First-principles data

Ca2GaAl2 [C2/m], (010) surface, 6.7 Å film by HSE03 => density of states within about 0.2 eV of the Fermi level 0.362 states/eV per atom